According to PBEsol, the (100) surface of BaRuZnP [P4/nmm] (7.9 Å film) has an E_vac − EF of 2.89 eV.

At the r2SCAN+rVV10 level, Ni substituting for Pd (4-fold site) in Pd2Si [P31m] (1 in 18) shows an average DOS within approximately ±0.4 eV of the Fermi level of 0.217 states/eV per atom.